Simulation summary

1. YIn7N8 (P3m1): r²SCAN+rVV10 net magnetic moment 0.0 μB/atom
2. Ag₈Nb₃O₁₃Sr₃Ti (C2, no. 5): r²SCAN+rVV10 net magnetic moment 0.0 μB/atom
3. CaAl2SiS6 (Cmce): r²SCAN net magnetic moment 0.0 μB/atom
4. Ge₃Lu₂O₉ (P2₁3, no. 198): r²SCANh net magnetic moment 0.0 μB/atom
5. B₃O₆Sm (Pca2₁, no. 29): r²SCAN (remark: 4f moments left out) net magnetic moment 0.0 μB/atom
6. Cu2IrO5 (C2/c): r²SCAN net magnetic moment 0.0 μB/atom
7. ordered Hg₀.₇₅Cd₁.₂₅AsBr (P2/m, no. 10): r²SCAN+rVV10 net magnetic moment 0.0 μB/atom
8. GeMgNa₂Te₄ (I4̄, no. 82): r²SCAN net magnetic moment 0.0 μB/atom
9. MgP₂Sn (P4₁2₁2, no. 92): r²SCAN net magnetic moment 0.0 μB/atom
10. Bi₄Se₃ (R3̄m, no. 166): HSE06+D3 net magnetic moment 0.0 μB/atom
11. IrSbTh (Pnma, no. 62): r²SCAN net magnetic moment 0.0 μB/atom
12. BeIr₃RuSi₂ (Pnma, no. 62): r²SCAN net magnetic moment 0.0 μB/atom
13. Al₄Nb₂O₂₄SnTa₂Ti₃ (Pm, no. 6): r²SCAN net magnetic moment 0.0 μB/atom
14. Fe4Co8Ga3Ge (R-3m): r²SCAN net magnetic moment 1.3 μB/atom
15. BaBiKO₇U (P2₁/m, no. 11): HSE net magnetic moment 0.0 μB/atom
16. RbBiSb (C2/m): r²SCAN net magnetic moment 0.0 μB/atom
17. FeSe2 (Pa-3): LDA net magnetic moment 0.0 μB/atom
18. ordered TlAgHg₀.₅Zn₁.₅As₂Se₆ (C2, no. 5): r²SCANh net magnetic moment 0.0 μB/atom
19. O₇Sc₂Si₂ (P2₁/c, no. 14): r²SCAN net magnetic moment 0.0 μB/atom
20. GeTe₄Y (P4/nmm, no. 129): optB86b-vdW net magnetic moment 0.0 μB/atom
21. Sc5As4S (Immm): r²SCAN net magnetic moment 0.0 μB/atom
22. S₁₁Sn₃W₄ (P3̄, no. 147): r²SCAN+rVV10 net magnetic moment 0.0 μB/atom
23. Hg₂O₄W (C2/c, no. 15): r²SCAN+U net magnetic moment 0.0 μB/atom
24. Cs2WSe2S2 (Pnma): r²SCAN net magnetic moment 0.0 μB/atom